Compound	Space group	Case	Theory	Remark	Result
Y<sub>2</sub>PdGa	Amm2	-	HSE06 hybrid DFT	-	volume 23.2 Å^3/atom
Al<sub>4</sub>Si<sub>3</sub>GeP<sub>4</sub>	Cm	-	HSE06 hybrid DFT	-	enthalpy of formation -0.42 eV/atom
MgZnO<sub>2</sub>	P6<sub>3</sub>mc	at 1.5 GPa	r2SCAN meta-GGA	-	lattice parameter a 3.227 angstrom; lattice constant c 10.39 angstrom; ρ 4.313 g/cm3; average nearest-neighbor distance 1.963 angstrom; shortest O–neighbor distance in the first coordination shell 1.956 angstrom; distance from oxygen to the furthest atom in its first coordination sphere 1.977 angstrom
Cu<sub>3</sub>O	P6<sub>3</sub>22	on the lattice of Cu3N	DFT (PBEsol)	-	computed band-gap energy 0.00 eV
Zr<sub>2</sub>N	I4<sub>1</sub>/amd	-	rev-vdW-DF2	-	volume 16.3 Å^3/atom
FePt<sub>5</sub>	Cmmm	-	EAM (force field)	-	lowest Γ-point phonon frequency excluding acoustic modes (imaginary reported as negative) 91.86 cm⁻¹
PtRhCuAl<sub>3</sub>	Pmm2	-	PET-OMAD-S (machine-learned potential)	without LO-TO splitting	highest optical phonon frequency at Γ 373 cm⁻¹
RbCdF2Br	P4mm	-	r2SCAN meta-GGA	-	volume 24.4 Å^3/atom